compound	space group	case	theory	remark	result
(1 1 0)-oriented intermetallic FeCo2Pt5Ni2 surface	P2/m, #10	6.9 Å slab	GGA-PBEsol	-	density of states within about 0.2 eV of the Fermi energy 1.321 states/eV per atom; spin polarization around the Fermi energy -54.56 %; largest atomic spin magnetic moment 3.107 μ_B
intermetallic Hf3AuCu2Zn3	P-62m, #189	-	r2SCAN+SOC	-	density of states within about 0.2 eV of the Fermi energy 0.533 states/eV per atom
calcium chromium oxide CaCrO3	-	slab model of the (001) surface, thickness t ≈ 8 Å	GGA-PBEsol	not the ground state	density of states within about 0.2 eV of the Fermi energy 0.580 states/eV per atom; spin polarization around the Fermi energy 99.95 %; largest atomic spin magnetic moment 2.008 μ_B
BaPt4Al4	I4/m	(001) surface, 9.2 Å film	r²SCAN	doubtful	density of states within about 0.2 eV of the Fermi energy 0.509 states/eV per atom
Pt3Cu2In	Cmmm	(010) surface, 18.1 Å film	GGA-PBEsol	-	density of states within about 0.2 eV of the Fermi energy 0.387 states/eV per atom
Sr2Cu3O5	Cmmm	(100) surface, 5.8 Å film	HSE	-	density of states within about 0.2 eV of the Fermi energy 0.188 states/eV per atom
Co2NiCu2	I4mm	(110) surface, 5.2 Å film	vdW-DF-cx	-	density of states within about 0.2 eV of the Fermi energy 1.334 states/eV per atom; spin polarization around the Fermi energy -74.10 %; largest atomic spin magnetic moment 1.825 μ_B
intermetallic Y3PtPd2Sn3	P-62m, #189	-	BEEF-vdW	-	density of states within about 0.2 eV of the Fermi energy 0.355 states/eV per atom
intermetallic TiPt4	-	slab model of the (001) surface, about 14 Å thick, orientation given in the ordered crystal's axes, with gold in place of the outermost platinum	GGA-PBEsol	-	density of states within about 0.2 eV of the Fermi energy 0.793 states/eV per atom
cobalt silicide Co3Si2	P-3m1, #164	-	r²SCAN	-	density of states within about 0.2 eV of the Fermi energy 0.347 states/eV per atom
intermetallic MgSc3Ru2	P4/mmm, #123	-	HSE	doubtful	density of states within about 0.2 eV of the Fermi energy 0.507 states/eV per atom
(10-10)-oriented intermetallic Nb4W3Mo2 surface	P-3m1, #164	15.6 Å slab	HSE12s	-	density of states within about 0.2 eV of the Fermi energy 0.644 states/eV per atom
barium iridium arsenide BaIr2As2	I4/mmm, #139	(1 0 1) facet, 15.4 Å slab	HSE	-	density of states within about 0.2 eV of the Fermi energy 0.282 states/eV per atom
intermetallic NbW4	C2/m, #12	-	SCAN+rVV10	-	density of states within about 0.2 eV of the Fermi energy 0.383 states/eV per atom
(0 1 0)-oriented intermetallic Ti3Mo5 surface	C2/m, #12	9.0 Å slab	GGA-PBEsol	-	density of states within about 0.2 eV of the Fermi energy 1.084 states/eV per atom
Cr2B	Fddd	(010) surface, 5.5 Å film	DFT-LDA	-	density of states within about 0.2 eV of the Fermi energy 0.983 states/eV per atom